r2SCAN+rVV10 gives potassium tin telluride (K$_{2}$SnTe$_{5}$) (I4/mcm) a net magnetization of 0.00 Bohr magnetons per atom.

r2SCAN+rVV10 predicts that scandium beryllium arsenide (ScBe$_{3}$As$_{3}$) (R$\bar{3}$) has a net magnetization of 0.00 Bohr magnetons per atom.